Calculated properties

Q: What does BEEF-vdW on rescaled rev-vdW-DF2 geometries give for bromine replacing one molybdenum atom 4.6 Å beneath the silicon-terminated (10-11) face of hexagonal MoSi2 (Br does not stay on-site when relaxed) (remark: the same calculation in rev-vdW-DF2 missed its lab check on pure metals; a host atom moved far off its site)?
A: The substitutional formation energy E_f (μ_Br from gaseous HBr minus 1/2 H2, μ_Mo from bulk solid Mo) is 6.49 eV.

Task: estimate the r2SCAN+rVV10 result for an N atom (in C5H12CuNO; bonded to 3 C and Cu) of the adsorbed product of the step O-H* + Cu(dmap)2 → O-Cu(dmap)* + Hdmap (dmap = 1-dimethylamino-2-propoxo) on α-cristobalite SiO2(101) with 4.9 single silanols per nm² (coverage 0.61 per nm²) (remark: the product may have lower forms).
Answer: smallest bond length d(N–C) 1.47 angstrom, N-C bond length (max) 1.48 angstrom, N-Cu bond distance 2.04 angstrom and height z (z = 0 at the top heavy atom of the adsorbate-free surface) 1.8 angstrom

Task: estimate the r2SCAN+rVV10 result for Pca2₁ ZrO2 with 6.25% Er on cation sites, compensated by vacancies on 1.56% of O sites (film orientation (001), biaxial strain -2%, one Zr30Er2O63 SQS, switching path: uniform, via Pbcm, oxygen through the cation planes) (remark: 4f levels left out).
Answer: volume per cation at the transition state 32.99 Å3 and calculated band gap Eg (at the transition state) 3.32 eV

Task: estimate the LC-ωPBE-D3(BJ)/SMD//B3LYP-D4 with no outer waters result for the aqueous equilibrium [ReO3(OH)(H2O)] + C2H2O4 ⇌ [ReO3(C2HO4)(H2O)2] (ligand, in any protonation state: oxalate) (remark: not checked against measurements, and ωB97M-V/SMD's mean absolute error on binding constants is 9.3 log units).
Answer: base-10 logarithm of the equilibrium constant at 25 °C -3.6

Q: What does r2SCAN+rVV10 give for Pca2₁ Hf0.75Zr0.25O2 with 6.25% Sr on cation sites, compensated by vacancies on 3.12% of O sites (stress-free boundary conditions, one quasirandom Hf23Zr7Sr2O62 simulation cell, whole-cell polarization switching that swaps polar and spacer layers) (remark: the band's highest image may be no saddle)?
A: The volume per cation at the transition state is 34.05 Å3 and the calculated band gap Eg (at the transition state) is 4.19 eV.

Task: estimate the r2SCAN meta-GGA result for a Zn atom (bonded to 4 O; 2.54 Å from the defect) at interstitial H (charge -1; as a hydroxyl; nearest metals Zn at 2.2 Å, Zn at 2.4 Å, Zn at 2.5 Å, In at 2.7 Å and In at 2.7 Å) in a-InZnO (In:Zn = 1:2) (remark: such values missed their lab check; a learned potential made the glass; metals trap two of the electrons, and in HSE06 such forms are almost never as stable as charge +1; includes a lasting rearrangement of the glass).
Answer: nuclear quadrupole coupling constant C_Q of ⁶⁷Zn 17.4 MHz and asymmetry parameter of the nuclear quadrupole interaction 0.23

Task: estimate the r2SCAN with HSE06 band edges result for Mo(i) in Al7BN8 [Cm, No. 8] (atomically ordered alloy) (remark: a lower state may be missing; a charge may not be stable; the carriers may be the host's own; a further charge may be stable).
Answer: minimum stable charge state -3 e

Task: estimate the r2SCAN+rVV10 result for a lone Cu adatom on 3% biaxially compressed Al(111) (remark: not checked against measurements).
Answer: ΔE_hop, easy direction 0.044 eV and Ea (exchange mechanism, adatom with surface atom) 0.544 eV

Task: estimate the r2SCAN on HSE06 geometries result for the O(i)–Ti(Ga) center in beta-gallium oxide [C2/m, No. 12] (charge 0, spin 1/2, on the Ga site with 6 O at a mean 2.00 Å, about C1 symmetry, nucleus: O with 1 Ti at 1.93 Å, 1 O at 1.97 Å and 1 Ga at 2.01 Å, part of the defect and with the most spin) (remark: this charge is never the stable one).
Answer: ¹⁷O CQ -6.91 MHz and site spin magnetisation (Voronoi-cell integration) 0.576 electrons

Q: What does r2SCAN+rVV10 give for an O atom (bonded to C, and to Si of the surface; O-C 1.33 Å, O-surface Si 1.71 Å; one of 2 alike) of intact adsorbed dicobalt hexacarbonyl tert-butylacetylene on beta-Si3N4 (0001) (clean surface) (adsorbed at an areal density of 0.67/nm²) (remark: the surface is metastable, as it has a lower form; partly dissociated, with a bond stretched by over 18%; at best metastable, as a reacted form is lower; a bond of the surface opens)?
A: The height z (z = 0 at the top heavy atom of the adsorbate-free surface) is 1.0 angstrom.

Q: What does DD-RSH-CAM give for Se(N) in ordered Ga0.125Al0.875N [Cm, No. 8] (ordered alloy, Wyckoff 4b, NN: 3 Al + 1 Ga, d_avg = 1.90 Å) (remark: a lower state may be missing; a further charge may be stable; this method missed its lab check)?
A: The maximum stable charge state is 1 e and the minimum stable charge state is -1 e.

Q: What does HSE06 ΔSCF on r2SCAN+rVV10 geometries give for a C atom (in C12H30N4W; bonded to N and 3 C; C-N 1.44 Å, C-C 1.53 to 1.54 Å) of reacted W(NtBu)2(NMe2)2 (turned into C12H31N4OW (with OH from the slab, on Hf and O)) on hydroxylated monoclinic HfO2(-111), with 2.3 terminal OH and 2.3 bridging OH per nm² (coverage 0.57 per nm²) (remark: not checked against measurements; other products may be lower)?
A: The core-level C 1s binding-energy shift (relative to C bonded to N and 3 C in gaseous W(NtBu)2(NMe2)2) is 0.35 eV.

Task: estimate the DD-PBE0 + transition-state theory with r2SCAN prefactors result for H_i in a-In-Ga-Zn-O (In:Ga:Zn = 1:3:6) (154-atom supercell, sample 7) (remark: a learned potential made the glass; the activation energy is too high, to judge by measurements).
Answer: log₁₀(D / cm² s⁻¹) at 100 °C for EF = E_CBM, including trapping at q = -1 -21.2, log₁₀(D / cm² s⁻¹) at 200 °C for EF = E_CBM, including trapping at q = -1 -16.8, log₁₀(D / cm² s⁻¹) at 300 °C for EF = E_CBM, including trapping at q = -1 -14.1 and log₁₀(D / cm² s⁻¹) at 400 °C for EF = E_CBM, including trapping at q = -1 -12.1

Task: estimate the r2SCAN+rVV10 result for Na-doped ZnO in the planar-constrained layered hexagonal phase (8.33% cation substitution, compensating vacancies at 4.17% of O sites) (cell and ions relaxed to zero stress, single Zn44Na4O46 SQS cell).
Answer: ECN(Zn) 4.3, average bond distance of Zn to its bonded neighbors 2.017 angstrom, ECN(Na) 3.9, average bond distance of Na to its bonded neighbors 2.176 angstrom, ECN(O) 4.4 and average bond distance of O to its bonded neighbors 2.025 angstrom

Q: What does HSE06 hybrid DFT give for interstitial H in zinc-blende CdTe [F-43m]?
A: The maximum stable charge state is 1 e and the minimum stable charge state is -1 e.

Q: What does harmonic transition-state theory on optB88-vdW//rev-vdW-DF2 give for the reaction Al(CH3)3* → Al(CH3)2* + CH3* on Al-terminated RuAl(100) precovered with 1.2 (EtCp) per nm² (A = 1.61 nm²) (remark: the same calculation in rev-vdW-DF2 missed its lab check on clean surfaces' barriers; the barrier may be too high, as the path starts above the reactants' lowest state; the saddle has no imaginary mode on a rigid slab; the layer rearranges into a higher form than its reference, and a lower one may exist; the search may have missed a lower arrangement of the layer; may be too fast, as any rise to the separated fragments isn't counted)?
A: The log10 kf(200 °C) in s⁻¹ is 7.9, the log10 kf(300 °C) in s⁻¹ is 8.7, the log10 kf(400 °C) in s⁻¹ is 9.3 and the log₁₀ of the reaction probability per gas-surface collision at 300 °C, without blocking by the layer is 0.0.

Q: What does HSE06 (relaxed in HSE06) give for F on O's site in amorphous In-Ga-Zn oxide (In:Ga:Zn = 5:1:3) (remark: a learned potential made the glass; not checked against measurements; the sites that gave a value needn't be typical)?
A: The standard deviation σ of the site-resolved reaction energies for filling oxygen vacancies of charge +2 from ½F2 to give defects of charge +1 with the Fermi level at the bottom of the conduction band is 0.36 eV.

Task: estimate the DFT (PBEsol) result for a single H adatom on the Pd(100) surface.
Answer: d(ad–Pd), shortest, most stable site 1.96 angstrom, adatom height at the lowest-energy site, relative to the outermost atom of the clean surface 0.40 angstrom, Bader charge q in the most favorable site -0.05 e and abs(μ_spin) on the adatom (Hirshfeld, lowest site) 0.00 μ_B

Q: What does HISS give for Cl(O) in monoclinic zirconia (O site with 3 Zr ligands, mean bond length 2.09 Å, net spin moment 1 μB when the charge is 0 and 0 μB when it is -1)?
A: The mass-weighted structural difference ΔQ = (Σ mi ΔR_i²)^½ between charge states 0 and -1 is 1.50 amu^½ Å and the max. atomic displacement, 0/-1 is 0.13 angstrom.

Q: What does rev-vdW-DF2 give for H2 adsorbed on Si-terminated CoSi2(111) precovered with 10.8 H per nm² (1.12 nm² cell)?
A: The internal H-H bond length of the adsorbate is 0.75 angstrom.

Task: estimate the r2SCAN meta-GGA result for O segregated to the Σ3 (112)[1-10] coherent twin STGB in body-centred cubic W (solute coverage 1.36 atoms/nm²) (remark: this method missed its lab check).
Answer: min. E_seg, E(most stable segregation site) − E(most stable site in bulk W) -1.77 eV

Task: estimate the harmonic transition-state theory on r2SCAN+rVV10//rev-vdW-DF2 result for the surface reaction CHCHCCO_ads → CHCHC_ads + CO_ads over Rh(100) (remark: the same calculation in rev-vdW-DF2 missed its lab check on barriers).
Answer: log10 kf(200 °C) in s⁻¹ 8.1, log10 kf(300 °C) in s⁻¹ 9.0, log10 kf(400 °C) in s⁻¹ 9.6 and log10(k_rev/s⁻¹) at 300 °C, per site at unit coverages 2.3

Q: What does r2SCAN+rVV10 give for atomic N adsorbed on GaN(10-10), with one F on each top Ga and one H on each top N (areal density of adsorbates: 1.01 nm⁻²) (remark: at best metastable, as a reacted form is lower in r2SCAN+rVV10; a bond of the surface opens)?
A: The surface preparation energy (distortion to the adsorption geometry) is 2.46 eV, the interaction energy of adsorbate and substrate frozen in their adsorbed geometries is -3.49 eV, the nonlocal dispersion contribution to the adsorption energy is -0.11 eV, the ΔZPVE upon adsorption is 0.10 eV and the highest adsorbate harmonic frequency is 1132 1/cm.

Task: estimate the r2SCAN+rVV10 result for a C atom (bonded to 3 H and N; one of 4 alike) of intact adsorbed Mo(NtBu)2(NMe2)2 on clean Ru(0001) surface (adsorbed at an areal density of 0.63/nm²) (remark: partly dissociated, with a bond stretched by over 18%).
Answer: C-H bond distance 1.10 angstrom, C-N bond distance 1.45 angstrom and height z (z = 0 at the top heavy atom of the adsorbate-free surface) 3.3 angstrom

Q: What does RPBE//rev-vdW-DF2 give for (CH3)2NNH2* → CH3N(CH2)NH2* + H* on Ir(111) precovered with 7.8 CO/nm² (A = 1.03 nm²) (remark: the layer rearranges into a higher form than its reference, and a lower one may exist)?
A: The transition-state energy relative to that on the clean surface, both referenced to the gas phase is 2.13 eV.

Q: What does r2SCAN meta-GGA give for N at a vacancy of Ru near Ru on Al's site in Al3Ru2 [I4/mmm, No. 139] (replacing one 2a Al atom) (remark: not checked against measurements)?
A: The formation energy relative to that of off-center N on Al's site, at the 2a Al site is -0.29 eV.

Task: estimate the PBEsol ΔSCF on r2SCAN+rVV10 geometries result for a Ti atom (in C6H18N3Ti; bonded to 3 N, and to 2 O of the surface) of the adsorbed product of the step O-H* + Ti(NMe2)4 → O-Ti(NMe2)3* + HNMe2 on hydroxylated hexagonal La2O3(0001), with 10.0 OH per nm² (coverage 0.83 per nm²) (remark: not checked against measurements; one of several forms of this termination; the surface is metastable, as it has a lower form; the product may have lower forms; a little less sure, as it converged slowly; less sure for a transition metal in a compound).
Answer: core-level Ti 2p3/2 binding-energy shift (relative to Ti bonded to 4 N in gaseous Ti(NMe2)4) -0.92 eV

Task: estimate the RPBE at r2SCAN's lattice result for Ga on As's site next to interstitial Li in zinc-blende GaAs [F-43m] (charge -1, C3v symmetry, local vibrational mode: the highest of 3, mainly a stretch of Ga-Li).
Answer: harmonic wavenumber for a supercell of 64 lattice sites with single-k-point sampling 416 1/cm

Task: estimate the HSE06 hybrid DFT result for a dangling bond on a Si atom bonded to three N, with Br added, near the interface of Si3N4 on the polar orientations of GaN (1.0 Å into amorphous Si3N4 from interface 2 (N face, (000-1), of GaN)) (remark: one site in one model; the site was built around H, so may be tight; a lower structure may be missing; the passivant doesn't stay bonded at the defect; the defect moves or rebonds away from this site; a nearby site is lower; a lower state of another sort isn't counted; its rebonding leaves an atom further out short of a bond; not checked against measurements).
Answer: energy released on binding a free Br atom when EF lies at the top of the GaN valence band 2.18 eV

Q: What does PBEsol ΔSCF on HSE06 geometries give for a Ga atom (bonded to 2 O at 1.81 to 1.85 Å, 1 N at 2.20 Å and 1 Si at 2.48 Å; 1.3 Å from the defect's centre; 1.4 Å into the amorphous SiO2 from the interface at the N face (000-1) of GaN) at an O vacancy (charge 0; 1.7 Å into the amorphous SiO2 from the interface at the N face (000-1) of GaN) in a stack of SiO2 on polar-face GaN (remark: atoms' shifts narrowly missed their lab check; one small model of the interface; includes this model's interface dipole)?
A: The Ga 2p core-level shift (CLS) from the mean binding energy inside the GaN in the absence of the defect is -0.21 eV, the initial-state term of the Ga 2p XPS chemical shift, measured from the mean peak position within the GaN layer of the defect-free model is -0.54 eV and the core-hole relaxation part of the Ga 2p chemical shift with respect to the mean line inside the defect-free GaN is 0.33 eV.

Task: estimate the HISS result for Ti(Hf) in zircon-type hafnium silicate (net magnetization 1 μB (q = -1), 2 μB (q = -2)) (remark: such values missed their lab check).
Answer: E_abs for electron photoemission to the conduction band from q = -2 (vertical) 2.56 eV, vertical emission energy for radiative capture of a hole by the defect in charge state -2 5.64 eV and vertical photoionization energy for hole emission from charge state -1 8.16 eV

Q: What does binary-encounter-Bethe (BEB) theory on G0W0 levels//ωB97X-D3(BJ) give for gaseous Ni(OMe) (name: methoxonickel) (remark: not checked against measurements)?
A: The total ionisation cross section σ_ion for 50 eV electrons is 8.66 Å², the total ionisation cross section σ_ion for 70 eV electrons is 9.47 Å², the total ionisation cross section σ_ion for 100 eV electrons is 9.69 Å², the total ionisation cross section σ_ion for 200 eV electrons is 8.60 Å², the total ionisation cross section σ_ion for 500 eV electrons is 5.70 Å² and the total ionisation cross section σ_ion for 1000 eV electrons is 3.66 Å².